Simulation summary

At the HSE06 (relaxed in HSE06) level, O-site vacancy in 1:1 Sn:Zn amorphous oxide (cation atomic ratio) (electron chemical potential at the CBM, 23 sampled sites that can bind excess electrons) (remark: a learned potential made the glass; not checked against measurements) shows a share of sites whose stable charge is 0 of 61 % and a share of sites whose stable charge is +2 of 39 %.